We ran HSE06 (partly with r²SCAN force constants) + T-matrix and Boltzmann transport on Ge replacing C (Ge_C) in 4H-SiC (4H phase, 1×10²⁰ defects/cm³ on C h sites, +2 charge state, spin moment 2 μB each, excluding scattering by free carriers, isotropic average) (remark: the same calculation in r2SCAN missed its lab check on dopants that give free carriers; the defect's scattering is probably a little low; leaves out scattering by the defect's spin or reorientation; rough, as its electronic state depends on the k-points; the force constants are rough) and found that its κph at T = 200 K is 88.8 W/mK, its κph at T = 400 K is 67.3 W/mK and its κph at T = 600 K is 54.8 W/mK.

We ran HSE06 (partly with r²SCAN force constants) + T-matrix and Boltzmann transport on the Mn interstitial (Mn_i) in C in Fd-3m (+1 charge state, 1 × 10²⁰ defects per cm³, excluding phonon scattering by free carriers) (remark: the same calculation in r2SCAN missed its lab check on dopants that give free carriers; from a small supercell, whose images affect the defect strongly) and found that its κph at T = 200 K is 542 W/mK, its κph at T = 400 K is 323 W/mK and its κph at T = 600 K is 308 W/mK.

When Bi on Si's site in zinc-blende GeSi in F-43m (ordered model, charge +1, no free-carrier scattering, 1e20 defects/cm³) is calculated with HSE06 (partly with r²SCAN force constants) + T-matrix and Boltzmann transport (remark: the same calculation in r2SCAN missed its lab check on dopants that give free carriers; from a small supercell, whose images affect the defect strongly; the real, disordered material conducts heat much less well), the κph at T = 200 K is 53.4 W/mK, the κph at T = 400 K is 34.4 W/mK and the κph at T = 600 K is 26.7 W/mK.

When Ga replacing Mg (Ga_Mg) in MgO in Fm-3m (+1 charge state, 1 × 10²⁰ defects per cm³, excluding phonon scattering by free carriers) is calculated with HSE06 (partly with r²SCAN force constants) + T-matrix and Boltzmann transport (remark: the same calculation in r2SCAN missed its lab check on dopants that give free carriers; the defect's scattering is probably a little low), the κph at T = 200 K is 67.0 W/mK, the κph at T = 400 K is 33.9 W/mK and the κph at T = 600 K is 22.0 W/mK.

When ZnInGaO4 in R3m (ordered model, averaged over directions) is calculated with PBEsol (partly with r²SCAN force constants) + Boltzmann transport (3- and 4-phonon and isotope scattering) (remark: not checked against measurements; the real, disordered material conducts heat much less well), the κph at T = 200 K is 40.8 W/mK, the κph at T = 300 K is 23.2 W/mK, the κph at T = 400 K is 16.1 W/mK and the κph at T = 600 K is 9.98 W/mK.

We ran PBEsol (partly with r²SCAN force constants) + T-matrix and Boltzmann transport on Sn replacing Al (Sn_Al) in 2H-AlN (charge state -1, free-carrier scattering neglected, defect concentration 1 × 10²⁰ cm⁻³, directionally averaged) (remark: the same calculation in r2SCAN missed its lab check on dopants that give free carriers; the defect's scattering is probably a little low) and found that its κph at T = 200 K is 106 W/mK, its κph at T = 400 K is 74.2 W/mK and its κph at T = 600 K is 57.4 W/mK.

When F replacing N (F_N) in wurtzite GaN (charge state +2, free-carrier scattering neglected, defect concentration 1 × 10²⁰ cm⁻³, directionally averaged) is calculated with PBEsol (partly with r²SCAN force constants) + T-matrix and Boltzmann transport (remark: the same calculation in r2SCAN missed its lab check on dopants that give free carriers; the defect's scattering is probably a little low), the κph at T = 200 K is 174 W/mK, the κph at T = 400 K is 86.1 W/mK and the κph at T = 600 K is 59.9 W/mK.

When Ca replacing In (Ca_In) in zincblende InP in F-43m (-1 charge state, 1 × 10²⁰ defects per cm³, excluding phonon scattering by free carriers) is calculated with PBEsol (partly with r²SCAN force constants) + T-matrix and Boltzmann transport (remark: the same calculation in r2SCAN missed its lab check on dopants that give free carriers; the defect's scattering is probably a little low), the κph at T = 200 K is 24.6 W/mK, the κph at T = 400 K is 14.1 W/mK and the κph at T = 600 K is 9.75 W/mK.

When N replacing O (N_O) in α-Ga2O3 (charge state -1, free-carrier scattering neglected, defect concentration 1 × 10²⁰ cm⁻³, directionally averaged) is calculated with PBEsol (partly with r²SCAN force constants) + T-matrix and Boltzmann transport (remark: the same calculation in r2SCAN missed its lab check on dopants that give free carriers; the defect's scattering is probably a little low), the κph at T = 200 K is 25.3 W/mK, the κph at T = 400 K is 10.7 W/mK and the κph at T = 600 K is 6.98 W/mK.

We ran r²SCAN + T-matrix and Boltzmann transport on a substitutional Al impurity (Al_Si) in diamond cubic Si (-1 charge state, 1 × 10²⁰ defects per cm³, excluding phonon scattering by free carriers) (remark: this method missed its lab check on dopants that give free carriers) and found that its κph at T = 200 K is 227 W/mK, its κph at T = 400 K is 98.8 W/mK and its κph at T = 600 K is 62.9 W/mK.

We ran PBEsol (partly with r²SCAN force constants) + T-matrix and Boltzmann transport on C replacing Hf (C_Hf) in monoclinic HfO2 (neutral, off-site C, vacancy–interstitial-like, defect concentration 1×10²⁰ cm⁻³, directionally averaged) (remark: the same calculation in r2SCAN missed its lab check; the host's anharmonic force constants fit less well than usual) and found that its κph at T = 200 K is 13.2 W/mK, its κph at T = 400 K is 7.46 W/mK and its κph at T = 600 K is 5.40 W/mK.

When Fe replacing Si (Fe_Si) in beta-Si3N4 in P63/m (charge state -2, 4 unpaired electrons, free-carrier scattering neglected, defect concentration 1 × 10²⁰ cm⁻³, directionally averaged) is calculated with HSE06 (partly with r²SCAN force constants) + T-matrix and Boltzmann transport (remark: the same calculation in r2SCAN missed its lab check on dopants that give free carriers; the defect's scattering is probably a little low; leaves out scattering by the defect's spin or reorientation; may not be converged in the phonon mesh; this method makes the pure crystal's conductivity far too high), the κph at T = 200 K is 101 W/mK, the κph at T = 400 K is 57.3 W/mK and the κph at T = 600 K is 42.2 W/mK.

We ran PBEsol (partly with r²SCAN force constants) + T-matrix and Boltzmann transport on the Al interstitial (Al_i) in cubic GaAs (+3 charge state, 1 × 10²⁰ defects per cm³, excluding phonon scattering by free carriers) (remark: the same calculation in r2SCAN missed its lab check on dopants that give free carriers; the defect's scattering is probably a little low) and found that its κph at T = 200 K is 32.1 W/mK, its κph at T = 400 K is 17.3 W/mK and its κph at T = 600 K is 11.9 W/mK.

We ran PBEsol (partly with r²SCAN force constants) + T-matrix and Boltzmann transport on the Fe interstitial (Fe_i) in corundum (Al2O3) (charge state +2, free-carrier scattering neglected, defect concentration 1 × 10²⁰ cm⁻³, directionally averaged) (remark: the same calculation in r2SCAN missed its lab check on dopants that give free carriers; the defect's scattering is probably a little low) and found that its κph at T = 200 K is 48.5 W/mK, its κph at T = 400 K is 21.2 W/mK and its κph at T = 600 K is 14.2 W/mK.